rhombohedral AlGaO2 in R-3m, ε_[1-100] = +2.4%, uniaxial / DFT-PBEsol (remark: without LO-TO splitting) / maximum zone-center phonon frequency (no LO-TO splitting): 689 cm-1
tetragonal dimanganese phosphide in P4/nmm / DFT-r2SCAN (remark: not the ground state; without LO-TO splitting) / maximum zone-center phonon frequency (no LO-TO splitting): 418 cm-1
Cs2LiInF6 in P-3m1, +1.5% shear strain between [11-20] and [0001] / DFT-PBEsol (remark: without LO-TO splitting) / maximum zone-center phonon frequency (no LO-TO splitting): 504 cm-1
orthorhombic NiZr3O in Cmcm / PET-OMAD-S (machine-learned potential) (remark: without LO-TO splitting) / maximum zone-center phonon frequency (no LO-TO splitting): 444 cm-1
B2 GaRh / DFT-PBEsol (remark: without LO-TO splitting) / maximum zone-center phonon frequency (no LO-TO splitting): 193 cm-1
trigonal In2CdAu9 in P-3m1 / DFT-HSE06 (remark: without LO-TO splitting) / maximum zone-center phonon frequency (no LO-TO splitting): 135 cm-1
tetragonal RhFeSrP2 in I-4m2 / DFT-PBEsol (remark: without LO-TO splitting) / maximum zone-center phonon frequency (no LO-TO splitting): 401 cm-1
rhombohedral ZnCuNiLu in R3m / PET-OMat-S (machine-learned potential) (remark: without LO-TO splitting) / maximum zone-center phonon frequency (no LO-TO splitting): 236 cm-1